Computed values

## InGaZnO4 with an amorphous structure, O atom (neighbours Ga at 1.88 Å (which has 4 O), Ga at 2.01 Å (5 O), Zn at 2.08 Å (5 O), In at 2.19 Å (6 O)), pristine structure from quench run 6, 1 eV line broadening, absolute energy scale set by the measured peak of ZnO
r²SCAN with half a core hole results
remark: such values missed their lab check; a learned potential made the glass
O K-edge absorption threshold (taken at a cross-section of 0.25 Mb): 532.43 eV
absorption-weighted mean photon energy ⟨E⟩ at the O K edge from 528 to 548 eV: 539.27 eV
photon energy of the 1st of 3 absorption maxima at the oxygen K edge: 535.5 eV
energy of the 2nd of 3 maxima in the oxygen K-edge X-ray absorption spectrum: 539.7 eV
O K-edge absorption peak energy (3rd of 3 peaks): 543.8 eV

## amorphous mixed oxide of indium, gallium and zinc in the atomic proportions 1:2:1, O atom (of a hydroxyl; neighbours Zn at 1.99 Å (which has 4 O), Zn at 2.03 Å (4 O), Zn at 2.09 Å (4 O); H at 0.967 Å; 0.97 Å from the defect) at interstitial H (charge +1; as a hydroxyl; nearest metals Zn at 2.5 Å, Zn at 2.5 Å, Zn at 2.5 Å, Ga at 3.2 Å and Ga at 3.2 Å), smeared by 1 eV, energy axis anchored to the peak position measured for ZnO
LAK with a full core hole on r²SCAN geometries results
remark: such values missed their lab check; a learned potential made the glass
O K-edge absorption threshold (taken at a cross-section of 0.25 Mb): 533.36 eV
absorption-weighted mean photon energy ⟨E⟩ at the O K edge from 528 to 548 eV: 539.32 eV
photon energy of the 1st of 2 absorption maxima at the oxygen K edge: 536.5 eV
energy of the 2nd of 2 maxima in the oxygen K-edge X-ray absorption spectrum: 544.1 eV